{"compound": "SiF3–OSi(OH)3 + H2O (aqueous Si–O cleavage assisted by NH3, SiO2 cluster model)", "system": "3 further explicit waters, etchant at 1 mol/L, associative path", "method": "B3LYP-D4/C-PCM", "remark": "this method missed its lab check", "Gibbs free energy increase at 25 °C between the two points that define the ωB97M-V barrier [kJ mol⁻¹]": 67.5}
{"compound": "bromellite (BeO)", "system": "interstitial Si atom", "method": "r²SCAN with HSE06 band edges", "remark": "a lower state may be missing; an unsure finite-size correction; the host's gap may be too narrow", "E(4+/2+) - E_VBM [eV]": 3.85, "E_CBM - E(4+/2+) [eV]": 5.72, "E(2+/0) - E_VBM [eV]": 6.26, "E_CBM - E(2+/0) [eV]": 3.30}
{"compound": "B on Se's site in free-standing monolayer 2H-MoSe2", "method": "dielectric-dependent range-separated hybrid r²SCAN", "ground-state charge for electron chemical potential at midgap [e]": -1, "highest accessible stable charge state q [e]": 1, "most negative stable charge state [e]": -1}
{"compound": "amorphous Ga-Zn-O with Ga:Zn = 5:1", "system": "O atom (bonded to 2 Ga and 1 Zn; 2.82 Å from the defect) at an O vacancy (charge 0; the missing O was bonded to 3 Ga; nearest metals Ga at 1.5 Å, Ga at 1.9 Å, Ga at 2.5 Å, Ga at 3.1 Å and Ga at 3.5 Å)", "method": "LAK on r²SCAN geometries", "remark": "such values missed their lab check; a learned potential made the glass", "C_Q(¹⁷O) [MHz]": 4.80}
{"compound": "polar orthorhombic (Pca21) Hf0.5Zr0.5O2 with In on 12.5% of the cation sites and Ta on 12.5% of the cation sites", "system": "stress-free, one quasi-random Hf12Zr12In4Ta4O64 cell, uniform polarization reversal through the tetragonal structure", "method": "HSE06 on r²SCAN+rVV10 geometries", "remark": "not checked against measurements", "activation barrier for ferroelectric switching [meV per formula unit]": 55.8}
{"compound": "a-SiCN:H (39 at.% H, Si36N22C28H54)", "system": "reaction Si-C + H2O → Si-OH + H-C of one molecule with one Si-C bond, at one 1.85 Å bond picked as typical, with the attacked Si bonded to 1 H, 1 N and 2 C, and the leaving C to 1 H and 3 Si at angles of 106°, 110° and 116° to the bond", "method": "rev-vdW-DF2 on r²SCAN+rVV10 geometries", "remark": "the same calculation in r2SCAN+rVV10 missed its lab check on reaction energies; the glass is a bond-switching model", "Δ_rE relative to the infinitely separated molecule and glass, negative if exoergic [eV]": 0.50}
{"compound": "4H-SiC", "space_group": "P63mc", "system": "S on C's site, in its lowest form at each charge", "method": "HSE06", "remark": "not checked against measurements", "formation energy relative to the unstrained crystal at -1.5% hydrostatic volume strain, defect charge 0 [meV]": 243, "formation energy relative to the unstrained crystal at +1.5% hydrostatic volume strain, defect charge 0 [meV]": -239, "strain-induced shift in formation energy under -2% in-plane biaxial strain on (001), charge state q = 0 [meV]": 604, "strain-induced shift in formation energy under +2% in-plane biaxial strain on (001), charge state q = 0 [meV]": -650, "ΔE_form (-1% strain, uniaxial stress ∥ [100], q = 0, most stable orientation) [meV]": 92, "ΔE_form (+1% strain, uniaxial stress ∥ [100], q = 0, most stable orientation) [meV]": -146}
{"compound": "HF* dissociation to F* and H* on the Al/Ni-terminated NiAl(110) surface", "method": "optB88-vdW//rev-vdW-DF2", "remark": "the same calculation in rev-vdW-DF2 missed its lab check", "activation energy (E_a) relative to the adsorbed reactant state [eV]": 0.11, "E_TS relative to the gas-phase reactant [eV]": -0.13}
{"compound": "the aqueous reaction H2O + SiF(OH)2(SiH3) → SiF(OH)3 + SiH4", "system": "undissociated molecules at 1 mol/L in pure water, no explicit solvent", "method": "ωB97M-V/C-PCM//B3LYP-D4", "remark": "checked against only a few measurements", "free energy of reaction ΔG_r (T = 25 °C) [kJ mol⁻¹]": -132.2}
{"compound": "dissociation of adsorbed Al(CH3CH(CH2)CH3)I into adsorbed Al(CH3CH(CH2)CH3) and adsorbed I on the Al-terminated Al3Ta(110) surface", "method": "harmonic transition-state theory on r²SCAN+rVV10//rev-vdW-DF2", "remark": "the same calculation in rev-vdW-DF2 missed its lab check on barriers; no saddle was found on the path", "decadic logarithm of the forward rate coefficient in s⁻¹ at 200 °C": 9.4, "decadic logarithm of the forward rate coefficient in s⁻¹ at 300 °C": 10.1, "decadic logarithm of the forward rate coefficient in s⁻¹ at 400 °C": 10.6, "log₁₀(k_−1/s⁻¹), reverse step, per site with θ = 1 for each reacting adsorbate, T = 300 °C": 13.1}
{"compound": "amorphous SiOCN network in which 11% of the atoms are hydrogen (simulation cell Si40O40N18C10H14)", "system": "reaction Si-O + HF → Si-F + H-O of one molecule with one Si-O bond, mean over 3 typical bonds", "method": "PBE0-D3(BJ) on r²SCAN+rVV10 geometries", "remark": "the same calculation in r2SCAN+rVV10 missed its lab check on reaction energies; the glass is a bond-switching model; at some sites the attacked bond doesn't fully break", "Δ_rE relative to the infinitely separated molecule and glass, negative if exoergic [eV]": 0.57}
{"compound": "the reaction cyclo[CCCHCHCH]* → CCHCHCHC* on Ru/Si-terminated CsCl-type RuSi(110)", "method": "harmonic transition-state theory on RPBE//rev-vdW-DF2", "decadic logarithm of the forward rate coefficient in s⁻¹ at 200 °C": 3.6, "decadic logarithm of the forward rate coefficient in s⁻¹ at 300 °C": 5.3, "decadic logarithm of the forward rate coefficient in s⁻¹ at 400 °C": 6.5, "common logarithm of the rate constant of the back reaction in s⁻¹ at 300 °C": 8.1}
{"compound": "180° domain wall on the (010) plane of Pca2_1 HfO2", "system": "with the tetragonal pattern reversed and the polar layers in register, which is locally Pbca, at -2% biaxial strain across the polar axis", "method": "r²SCAN", "remark": "not checked against measurements", "wall polarization change ΔP, with oxygen crossing the cation layer [μC/cm²]": 135.4}
{"compound": "polar Pca2₁ phase of ZrO2 with 18.8 cat.% Lu and compensating vacancies on 4.69% of O sites", "system": "stress-free, one quasi-random Zr26Lu6O61 cell", "method": "r²SCAN+rVV10", "remark": "the polar phase is strongly distorted", "mean q_B(Lu) [e]": 2.22, "mean q_B(Zr) [e]": 2.68, "mean q_B(O) [e]": -1.36}
{"compound": "beta-Ga2O3", "space_group": "C2/m", "system": "Cu migration by the interstitial mechanism, path: the lowest for long-range travel along one line, charge +2", "method": "HSE06", "remark": "a rival form or path lies close; not checked against measurements", "activation volume for migration (positive when the barrier increases with pressure) [Å^3]": -1.2}
{"compound": "oxygen adatom on the clean NiO (100) surface", "system": "coverage 0.73 per nm²", "method": "r²SCAN+rVV10", "remark": "no Hubbard U", "slab deformation energy [eV]": 0.43, "adsorbate-surface interaction energy E_int at the adsorbed geometry [eV]": -2.73, "nonlocal dispersion contribution to the adsorption energy [eV]": -0.07, "ΔZPVE upon adsorption [eV]": 0.06, "maximum harmonic frequency of the adsorbate [1/cm]": 734}
{"compound": "H_O in low-density a-InGaZnO4 (4.75 g/cm³)", "system": "charge -1, with H bonded to Ga at 1.62 Å, In at 1.91 Å, and 2.76 Å from the nearest O", "method": "r²SCAN", "remark": "a learned potential made the glass; this method's wavenumbers just missed their lab check", "highest harmonic vibrational frequency of H [1/cm]": 1876, "H Bader charge [e]": -0.44}
{"compound": "C2H2(ads) → CHC(ads) + H(ads) on the Mo(110) surface", "method": "harmonic transition-state theory on r²SCAN+rVV10//rev-vdW-DF2", "remark": "the same calculation in rev-vdW-DF2 missed its lab check on barriers", "decadic logarithm of the forward rate coefficient in s⁻¹ at 200 °C": 3.0, "decadic logarithm of the forward rate coefficient in s⁻¹ at 300 °C": 4.8, "decadic logarithm of the forward rate coefficient in s⁻¹ at 400 °C": 6.1, "log₁₀(k_−1/s⁻¹), reverse step, per site with θ = 1 for each reacting adsorbate, T = 300 °C": 3.2, "log10 of the reactive sticking coefficient at 300 °C": 0.0}
{"compound": "α-cristobalite SiO2(101) surface with 4.9 single silanol groups per nm²", "system": "band of the skeletal bend at CH bonded to two C and Hf (mixed with the bend of CH bonded to two C and Hf; skeletal bend at HfH bonded to five C, N and O; the higher in wavenumber of 2 such; 2 modes per cell) at the reacting site after the step O-Hf(C5H5)(NMe2)2* → O-HfH(C5H5)(NMe2)* + MeN=CH2 (earlier: HfCp(NMe2)3 binds at O-H and loses NMe2 as HNMe2), 1.6 nm² cell", "method": "r²SCAN+rVV10", "remark": "such values missed their lab check in r2SCAN+rVV10; the product may have lower forms", "intensity-weighted band center in the harmonic approximation [1/cm]": 861}
{"compound": "zinc-blende BP", "system": "Sn on the P site, charge -1, no free-carrier scattering, 1e20 defects/cm³", "method": "r²SCAN + T-matrix and Boltzmann transport", "remark": "this method missed its lab check on dopants that give free carriers", "κ_lat(200 K) [W m⁻¹ K⁻¹]": 222, "κ_lat(400 K) [W m⁻¹ K⁻¹]": 116, "κ_lat(600 K) [W m⁻¹ K⁻¹]": 83.4}
{"compound": "product adduct of Al(CH3)2(NH2) and Si(CH3)(OSiH3)3 resulting from the gas-phase reaction between Al(CH3)3 and Si(NH2)(OSiH3)3", "system": "singlet; second reactant: a molecular model of an amino group on oxide; surface modeled: silicon oxynitride", "method": "ωB97X-D3(BJ)", "distance between the Si and C atoms that become bonded in the reaction [Å]": 1.84, "Mayer bond index of the Si-C bond that the reaction creates": 1.23}
{"compound": "reaction Al(N(CH3)2)(iPr-amd)* → Al(iPr-amd)* + N(CH3)2* on Al/Co-terminated CoAl(110)", "system": "iPr-amd: N,N'-diisopropylacetamidinate", "method": "rev-vdW-DF2", "breaking Al-N bond distance at the TS [Å]": 2.44, "rigid-slab imaginary frequency at the first-order saddle point, given as a positive number [1/cm]": 95, "net QTAIM charge on the adsorbate in the transition state [e]": 0.24, "E_ZPE(TS) − E_ZPE(IS) [eV]": -0.05}
{"compound": "α-PbO2-type (TiO2)_8 cell with 4 × F_O and 1 × V_Ti", "system": "lowest arrangement found, stress-free, space group P1", "method": "r²SCAN+rVV10", "remark": "not checked against measurements; the α-PbO2-type cell's phonons weren't tested", "average bond length at the Ti sites [Å]": 1.918, "effective number of nearest neighbors around Ti": 5.3}
{"compound": "GaN (space group P6_3mc) doped with 9.2×10²⁰ cm⁻³ of Be replacing 2.08% of the Ga atoms", "system": "periodic array of neutral dopants, at the undoped r2SCAN lattice, no spin-orbit coupling", "method": "HSE06 on r²SCAN geometries", "remark": "not checked against measurements", "ratio of free-hole concentration to dopant concentration": 1, "computed energy gap of the pure host crystal [eV]": 3.197}